{"compound": "Ti3Si", "space_group": "Pm-3n", "system": "double counting: fixed, bands: pbesol, kelvin: 600", "method": "PBEsol+DMFT at 600 K with a fixed double counting, paramagnetic", "gap in the paramagnetic DMFT spectral function [eV]": 0.0, "DFT+DMFT mass enhancement factor": 1.25, "electronic specific heat coefficient γ per formula unit from dynamical mean-field theory [mJ/(mol K²)]": 17.4, "largest long-time local moment (z component, paramagnetic DMFT) [μB]": 0.25, "maximum instantaneous local moment along a single axis (DMFT) [μB]": 1.67}